Compound	Space group	Case	Theory	Remark	Result
bare W(110)	-	N atom (in N2; bonded to N, and to 3 W of the surface; one of 2 alike) of reacted N2O (split into N2 (on W) and O (on W)), coverage 0.88 per nm²	r2SCAN on r2SCAN+rVV10 geometries	other products may be lower	ground-state Bader charge of N -0.78 e; final-state partial charge on N from Bader analysis, including the charge of the core hole -0.87 e; Bader electrons gained by the adsorbate upon core-hole creation (overestimates the charge transfer) 0.92; initial-state ΔBE(N 1s) range across like atoms (max − min) 0.16 eV
iridium	Fm$\bar{3}$m	Pd solute atom at an Ir lattice site, coherent TB on (111),	DFT-r2SCAN	-	Bader charge on Pd at the site closest to the fault plane 0.03 e; nearest-neighbour distance of Pd at the site closest to the fault plane 2.737 Å; palladium Bader net charge away from the fault (bulk-like site) 0.05 e; shortest interatomic distance to Pd at a site far from the fault 2.737 Å; V$_{rel}$ (far from the fault) 0.5 Å^3
otherwise H-covered Ge(110)	-	reaction Si3H8(g) → SiH(SiH3)2* + H* (dissociative adsorption) at two bonded surface atoms (bare Ge and bare Ge), 1.36 nm² cell	HSE06-D3(BJ)//r2SCAN+rVV10 with a ωB97M-V cluster correction	not checked against measurements	precursor-state adsorption energy before reaction (negative = bound) -0.68 eV; energy of reaction, from isolated reactants to product -1.99 eV
gas-phase ion-pair formation e⁻ + tBuOH → (CH3)2COH⁺ + CH3⁻ + e⁻	-	parent molecule: tert-butanol	PBE0-D3(BJ)//ωB97X-D3(BJ)	not checked against measurements	0 K thermochemical threshold energy 9.67 eV
H/Si(100)-(2×1) (1 ML, one H per dimer atom)	-	C atom (in CH3; bonded to 3 H, and to Si of the surface) of reacted ZnMe2 (split into CH3Zn (on Si) and CH3 (on Si)), surface concentration Γ = 0.85 nm⁻²	PBEsol ΔSCF on r2SCAN+rVV10 geometries	not checked against measurements; other products may be lower	core-level C 1s binding-energy shift (relative to C bonded to 3 H and Zn in gaseous ZnMe2) -0.71 eV
gaseous AgCp	-	-	ωB97M-V//PBE0-D3(BJ)	-	ground-spin-state multiplicity 1
amorphous SiO2 with 4.1 OH per nm²	-	band of the O-H stretch of hydrogen-bonded OH bonded to Si (the higher in wavenumber of 2 such; one mode per cell) at the reacting site before the step O-H* + Hf(NEtMe)4 → O-Hf(NEtMe)3* + HNEtMe, 1.5 nm² cell	rev-vdW-DF2	not checked against measurements; one small patch, and a learned potential made the glass	IR band intensity per simulation cell (electric field along the surface normal) 11 km/mol
the aqueous cleavage of the Si-O bond of Si(CH2NH2)(OH)2-OSiH3 (a cluster model of a low-k film or a silane's monolayer) by water	-	3 further explicit waters, in pure water, associative path	ωB97M-V/C-PCM//B3LYP-D4	this method missed its lab check	Δ‡G at 25 °C (greatest increase from the reactants or any preceding local minimum) 49.3 kJ/mol; log10 of the Eyring rate constant per bond (s⁻¹) in pure water at 25 °C 4.2
InN	P63mc	Ga on In's site at the I2 stacking fault on (0001), charge 0	PBEsol on r2SCAN geometries	not checked against measurements	segregation energy at the site closest to the fault plane (negative = bound) 0.016 eV; minimum segregation energy among sites near the fault, negative if attractive -0.001 eV
β-gallium sesquioxide	-	(H$_{i}$–C$_{O}$) defect complex, ground-state structure at each charge state q	DD-r2SCAN	its two charges lie on unlike sites or axes; not checked against measurements	(3+/1+) CTL above the VBM 3.02 eV; pressure coefficient of the (+3/+1) transition level relative to the valence band maximum 1 meV/GPa; ∂(E$_{CBM}$ − ε(+3/+1))/∂P 43 meV/GPa
bare Al(111)	-	band of the Al-Cl stretch of Cl bonded to Al and Mo (mixed with the motion of the slab's own bonds; 3 modes per cell) at the reacting site after the step MoOCl4 → MoOCl3* + Cl*, 1.1 nm² cell	rev-vdW-DF2	such values missed their lab check in r2SCAN+rVV10; the product may have lower forms	intensity-weighted average harmonic wavenumber 305 cm⁻¹
perovskite SrHfO3	-	(001) film at -2% biaxial strain, space group P21/m, pseudocubic axes a ≤ b, single domain at 0 K and fixed strain	DFT (LDA)	not checked against measurements	average static dielectric constant 26.5; static ε$_r$ perpendicular to the film surface 32.8; static dielectric tensor component ε$_{aa}$ 22.5; total (electronic + ionic) dielectric constant along b 24.3; static relative permittivity along the c axis 32.8
reaction in which Br$_2$ in water oxidizes the indium–arsenic bond of the InAs model cluster InCl$_2$(H$_2$O)-AsH$_2$	-	oxidation in a single elementary step, 1 molar etchant, 3 more waters included explicitly	ωB97M-V/SMD//B3LYP-D4	this method missed its lab check; the change with temperature is unreliable; rough, as its top isn't a saddle; the metal has fewer neighbors than in many solids, so may react far more easily than its film; the metal may hold too few waters; ωB97M-V's barriers on metals are below measured ones	Δ‡G at 80 °C (greatest increase from the reactants or any preceding local minimum) 27.1 kJ/mol; log10(k$_{Eyring}$/s⁻¹) per bond at 80 °C with 1 mol/L etchant 8.9
oxygen interstitial defect in a-In-Zn-O, In/Zn = 1/3	-	O_a–O_b peroxo species when q = 0, r(O_a–Zn) = 1.95 Å, r(O_a–In) = 2.21 Å, r(O_b–Zn) = 1.95, 2.06 Å	DFT-HSE06	a learned potential made the glass; not checked against measurements, and a related check on crystals missed; a single hole may be bound too weakly; one site in one model; includes a lasting rearrangement of the glass	(0/1-) CTL below the CBM -0.48 eV; (1-/2-) CTL below the CBM 1.12 eV; (0/1-) CTL above the VBM 2.55 eV; (1-/2-) CTL above the VBM 0.95 eV
antipolar orthorhombic (Pbca) HfO2 with Ba on 6.25% of the cation sites and compensating vacancies on 3.12% of the O sites	-	stress-free, one quasi-random Hf30Ba2O62 cell	DFT-PBEsol	not checked against measurements	energy above the polar orthorhombic phase (Pca2_1) -23.8 meV per formula unit
reduced-density amorphous InGaZnO$_4$ (ρ = 5.53 g cm⁻³)	-	In atom (bonded to 5 O at 2.05 to 2.59 Å), melt-quench model no. 7, without defects	LAK on r2SCAN geometries	such values missed their lab check, which had only other elements; a learned potential made the glass	indium-115 quadrupolar coupling C_Q -224 MHz
gas-phase reaction CoCp2 + Si(OH)4 → Co(OSi(OH)3)Cp + CpH	-	second reactant: a molecular model of a silanol, in a model with no Si-H; surface modeled: silica	ωB97X-D3(BJ)	-	activation entropy at 298 K and 1 bar (from separated reactants, quartet path) -145.4 J/(mol K); zero-point contribution to the activation enthalpy (from separated reactants, quartet path) -10.4 kJ/mol
bare Cu(111)	-	reaction [C2H3O2]* + Zr(NMe2)4 → NMe2* + [C2H3O2]Zr(NMe2)3* (Zr(NMe2)4 = tetrakis(dimethylamido)zirconium) at a full inhibitor layer of acetic acid (bound by AcOH → C2H3O2* + ½ H2; 6.7 per nm²), less one molecule per cell,, 1.48 nm² cell, gas at 10 Pa	transition-state theory on rev-vdW-DF2//r2SCAN+rVV10	not checked against measurements; from a constrained structure, not a true saddle; the top may be a constrained point on the way into the layer; with estimated vibrations	log10 of the forward rate constant from the adsorbed state (s⁻¹) at 250 °C 5.1
gas-phase dissociation HfCpBr3 → HfBr3 + Cp	-	-	PBE0-D3(BJ)//ωB97X-D3(BJ)	not checked against measurements	ΔE$_{diss}$(0 K) 4.49 eV
amorphous ternary oxide containing gallium and zinc in a mole ratio of 1 to 2	-	O atom (bonded to 2 Ga and 2 Zn at 1.84 to 2.42 Å), melt-quench model no. 1, without defects	LAK on r2SCAN geometries	such values missed their lab check; a learned potential made the glass	oxygen-17 quadrupolar coupling C_Q 4.42 MHz
4H-carborundum	P6$_3$mc	Ni$_{C}$, polytype 4H, site C(k), defect charge +2, Ni relaxed off-site (akin to interstitial + adjacent vacancy), scattering by free carriers excluded, direction-averaged	PBEsol (partly with r2SCAN force constants) + T-matrix and Boltzmann transport	the same calculation in r2SCAN missed its lab check on dopants that give free carriers; the defect's scattering is probably a little low; rough, as it's largely extrapolated to long waves; from a small supercell, whose images affect the defect strongly	lattice thermal conductivity κ$_L$ (300 K, 1e21 defects/cm³) 45.5 W m-1 K-1
OH⁺ + Ga(OH) + 2e⁻ fragmentation channel of gas-phase Ga(OH)$_2$ under electron impact	-	-	r2SCAN-D4//ωB97X-D3(BJ)	not checked against measurements	0 K thermochemical threshold energy 15.27 eV
interstitial W inside the layer in free-standing monolayer WSe2 (2H) under 2% biaxial tension	-	-	r2SCAN+rVV10	the same atoms are lower as another defect; not checked against measurements	neutral defect formation energy referenced to bcc W 4.40 eV; E^f(q = 0) at the W-rich limit 4.40 eV; E^f(q = 0) at the Se-rich limit 5.98 eV
(100)-oriented 180° domain boundary in polar orthorhombic Hf$_{0.5}$Zr$_{0.5}$O$_2$, space group Pca2_1	-	with the tetragonal pattern reversed and the polar layers in register, cations ordered in planes that alternate along c	r2SCAN+rVV10	not checked against measurements	calculated band gap E$_g$ (of a single domain, on the supercell's k-mesh) 4.5 eV; calculated band gap E$_g$ (with the walls, on the supercell's k-mesh) 4.3 eV; valence band maximum referenced to the monodomain VBM 0.17 eV; conduction band offset relative to a single domain 0.01 eV
amorphous Ta2O5 with 4.7 OH per nm²	-	reaction Ru(tmm)(CO)3 → Ru(tmm)(CO)2* + CO (Ru(tmm)(CO)3 = tricarbonyl(trimethylenemethane)ruthenium) at a full inhibitor layer of acetylacetone (enol) (bound by Hacac + OH* → C5H7O2* + H2O; 3.1 per nm²), less one molecule per cell,, 1.27 nm² cell, gas at 10 Pa	transition-state theory on HSE06-D3(BJ)//r2SCAN+rVV10	not checked against measurements; an unconfirmed saddle; one patch of a glass that a learned potential made; the slab has a lower form; with estimated vibrations	log10(r$_{net}$ / s⁻¹) per site at 150 °C, competing reactions neglected -8.8; log10(r$_{net}$ / s⁻¹) per site at 250 °C, competing reactions neglected -7.0; log10(r$_{net}$ / s⁻¹) per site at 350 °C, competing reactions neglected -5.8
adsorption structure of CO on bare, non-hydroxylated β-Mo$_2$N(001)	-	intact molecule, surface coverage 0.69 nm^-2	r2SCAN+rVV10	the surface is metastable, as it has a lower form	q$_{ads}$ (Bader, net) -1.15 e; ΔΦ$_{ads}$ 0.24 eV
an isolated pair of neutral Cd and Pt atoms	-	lowest electronic state found, spin-unrestricted	scalar-relativistic r2SCAN	-	⟨S**2⟩ at r = 0.9 Å 0.00; ⟨S**2⟩ at r = 1 Å 0.14; ⟨S**2⟩ at r = 1.1 Å 0.96; ⟨S**2⟩ at r = 1.2 Å 0.00; ⟨S**2⟩ at r = 1.3 Å 0.00; ⟨S**2⟩ at r = 1.4 Å 0.00
aqueous reaction with reactants H$_3$PO$_4$ and GeH$_2$(SiH$_3$)$_2$ and products P(O)(OH)$_2$(OGeH$_2$SiH$_3$) and SiH$_4$	-	in pure water, 1 M undissociated molecules, continuum solvation only	DLPNO-CCSD(T)/CBS//B3LYP-D4 plus ωB97M-V/SMD solvation	checked against only a few measurements	Gibbs free energy change for the reaction at 25 °C -10.5 kJ/mol
hydroxylated α-Al$_2$O$_3$ substrate, (0001) face, bridging OH site density 15.3 nm⁻²	-	reaction O-H* + Hf(OMe)4 → O-Hf(OMe)3* + MeOH (first ligand exchange), surface supercell of 1.37 nm²	rev-vdW-DF2//r2SCAN+rVV10	r2SCAN+rVV10 missed its lab check on barriers	activation energy from the adsorbed state 0.31 eV; transition-state energy relative to the separated reactants -1.40 eV; E$_b$,rev referenced to the adsorbed products 0.61 eV; overall activation energy, largest rise from any state to a later one, with desorption included 0.67 eV
dissociation of MoO(OH)Cl$_2$* into MoO$_2$Cl$_2$* and H* on Si-terminated hexagonal MoSi$_2$(10$\bar{1}$1)	-	-	r2SCAN+rVV10//rev-vdW-DF2	this method puts whole depositions too far uphill	ΔE$_r$ (each adsorbed species calculated separately) -0.82 eV
single Ca atom on free-standing graphene with a six-atom vacancy (one ring removed) whose 6 edge atoms are each terminated by one H	-	-	r2SCAN+rVV10	this method missed its lab check	adsorption energy at the most stable site, relative to the isolated atom (positive = bound) 1.23 eV; energy of the transition state for crossing the sheet, with the free atom as zero 0.20 eV; energy relative to bulk Ca at its deepest site 1.00 eV; transition-state energy of through-layer migration, bulk calcium as reference 2.44 eV; energy of the lowest-energy site referenced to the adatom on the pristine sheet -0.04 eV; energy relative to an adatom on the pristine sheet at the transition state for passing through 1.39 eV
gaseous MoO2(acac)2	-	acac: acetylacetonate	PBE0-D3(BJ)	-	d$_{min}$(Mo-O), centre to ligand 1.675 Å; max. Mo-O bond length in the coordination sphere of the central Mo 2.219 Å; intrinsic atomic orbital (IAO) charge on the central Mo 1.80 e; Bader charge on the central Mo 2.79 e